Simulation summary

Formula, Symmetry, Case, Functional, Remark, Result
wurtzite InAs, P63mc, -1.2% biaxial strain in the (11-20) plane, LDA, -, strain energy 2.658 meV per atom; mean biaxial stress (tension positive) -1.300 GPa
hexagonal ordered Ta0.4Nb0.6N, P-6m2, +2.4% biaxial strain parallel to (0001), SevenNet-l3i5 (machine-learned potential), -, strain energy 27.62 meV per atom; mean biaxial stress (tension positive) 15.90 GPa
PdSeO3 (palladium selenite), -, "sheet, in-plane εxx = εyy = +3%", CHGNet 0.3.0 (machine-learned potential), -, strain energy 1.590 meV per atom; average in-plane stress (tensile positive) 0.298 N/m
Ca2CoAg, P4/mmm, +2% biaxial strain in the (001) plane, MACE-MPA-0 (machine-learned potential), -, strain energy 3.120 meV per atom; mean biaxial stress (tension positive) 1.040 GPa
monoclinic Hg4 Se3 Te3 Zn2, Pm, +3% biaxial strain parallel to (100), PET-OMat-S (machine-learned potential), -, strain energy 10.91 meV per atom; mean biaxial stress (tension positive) 1.821 GPa
Ba3SrNb2O9, P-3m1, +6.75% shear strain between [1-100] and [11-20], PBE, -, strain energy 13.46 meV per atom; tangential stress 3.943 GPa
baddeleyite-type TiO2, P21/c, "+3% biaxial strain in the (100) plane, other dimensions held", rSCAN, doubtful: it includes the strain energy of another functional's geometry, strain energy 14.96 meV per atom
tetragonal Bi1 Mn2 O6 Sr1, I4mm, under uniaxial strain of -3.6% in the [100] direction, MACE-MPA-0 (machine-learned potential), -, strain energy 9.560 meV per atom; applied uniaxial stress (σ > 0 for tension) -6.749 GPa
hexagonal Co6 Ge5 Si1 Zr1, P6mm, "biaxially strained by +3% in the (0001) plane, cell otherwise fixed", MACE-MPA-0 (machine-learned potential), -, strain energy 27.99 meV per atom; mean biaxial stress (tension positive) 10.44 GPa
BaSrTi2O6, P4/mmm, +2.25% shear strain between [110] and [001], PBE, -, strain energy 2.263 meV per atom; tangential stress 2.546 GPa
InGaS3, C2/m, +1% biaxial strain in the (001) plane, PBEsol, -, strain energy 1.568 meV per atom; mean biaxial stress (tension positive) 1.325 GPa
monoclinic SiO2 (silica), C2/c, under uniaxial strain of -3% in the [001] direction, BKS (force field), -, strain energy 3.127 meV per atom; applied uniaxial stress (σ > 0 for tension) -2.580 GPa
cubic Bi1 Hf1 K1 O6 Sr1, F-43m, +0.75% biaxial strain parallel to (111), PET-OMat-S+D3(BJ) (machine-learned potential), -, strain energy 1.276 meV per atom; mean biaxial stress (tension positive) 1.872 GPa
tetragonal N5 Nb4 Ti1, I4/mmm, +1% biaxial strain parallel to (100), SevenNet-l3i5 (machine-learned potential), -, strain energy 2.048 meV per atom; mean biaxial stress (tension positive) 3.080 GPa
SnO (tin monoxide), -, "sheet, in-plane uniaxial ε = +2.25%, ⊥ shortest lattice translation, other dimensions kept constant", PET-OMat-S (machine-learned potential), -, strain energy 2.085 meV per atom; uniaxial membrane stress (negative in compression) 0.800 N/m
monoclinic Pb5 S6 Sn5 Te4, Cm, +2.4% biaxial strain parallel to (100), PBE, -, strain energy 8.130 meV per atom; mean biaxial stress (tension positive) 1.653 GPa
orthorhombic Mo3 S8 Zr1, Pmm2, -2.4% biaxial strain parallel to (010), PBE+D3(BJ), -, strain energy 17.06 meV per atom; mean biaxial stress (tension positive) -6.327 GPa
anti-Ruddlesden-Popper Ca4Sb2O, I4/mmm, -1% biaxial strain in the (001) plane, r2SCAN, -, strain energy 2.102 meV per atom; mean biaxial stress (tension positive) -1.256 GPa
monoclinic Bi1 In2 Sb1, P21/m, +0.8% biaxial strain parallel to (001), PBEsol, doubtful, strain energy 0.538 meV per atom
hexagonal C3 Hf1 V4, P63/mmc, under uniaxial strain of +2% in the [0001] direction, GFN1-xTB (tight binding), doubtful: it relaxed to a cell whose proportions differ from the given one's by over 8%, strain energy 3.085 meV per atom; applied uniaxial stress (σ > 0 for tension) 4.298 GPa
trigonal ordered In0.5Ga0.5N, P3m1, +1.5% biaxial strain parallel to (10-10), PBEsol, -, strain energy 5.073 meV per atom; mean biaxial stress (tension positive) 4.241 GPa
4H-germanium, -, -1% biaxial strain parallel to (0001), PBEsol, -, strain energy 2.356 meV per atom; mean biaxial stress (tension positive) -1.637 GPa
half-Heusler TiPtGe, F-43m, "+1% biaxial strain in the (111) plane, other dimensions held", PBE, -, strain energy 3.910 meV per atom; mean biaxial stress (tension positive) 3.393 GPa
trigonal Nb1 S4 Te4 W3, P3m1, -1.2% biaxial strain parallel to (0001), PBE+D3(BJ), -, strain energy 4.268 meV per atom; mean biaxial stress (tension positive) -2.450 GPa
cesium silver bismuth bromide double perovskite, -, -1.6% biaxial strain parallel to (001), PET-MAD-S 1.6 (machine-learned potential), -, strain energy 2.682 meV per atom; mean biaxial stress (tension positive) -0.794 GPa
wurtzite indium antimonide, -, -1% biaxial strain parallel to (11-20), revPBE+D3(BJ), -, strain energy 1.667 meV per atom; mean biaxial stress (tension positive) -0.782 GPa
moissanite-6H (silicon carbide), -, +2% biaxial strain parallel to (10-10), Tersoff (force field), -, strain energy 13.52 meV per atom; mean biaxial stress (tension positive) 10.13 GPa
trigonal ordered Sn0.125Si0.375Ge0.5, P3m1, "biaxially strained by +3.6% in the (0001) plane, cell otherwise fixed", PBE, -, strain energy 28.82 meV per atom; mean biaxial stress (tension positive) 4.970 GPa
CsPbI3, P4/mbm, -4.5% biaxial strain in the (001) plane, vdW-DF2, -, strain energy 27.30 meV per atom; mean biaxial stress (tension positive) -2.110 GPa
orthorhombic ordered Ge0.5Si0.5O2, Cmmm, -0.75% biaxial strain parallel to (001), PET-OMat-S (machine-learned potential), -, strain energy 1.220 meV per atom; mean biaxial stress (tension positive) -2.992 GPa
WZ indium phosphide, -, under uniaxial strain of -1% in the [0001] direction, r2SCAN, -, strain energy 0.968 meV per atom; applied uniaxial stress (σ > 0 for tension) -1.204 GPa
Ga1 Sb1 Se2 Te1, -, "sheet, in-plane εxx = εyy = +1.5%", LDA, -, strain energy 3.598 meV per atom; average in-plane stress (tensile positive) 1.423 N/m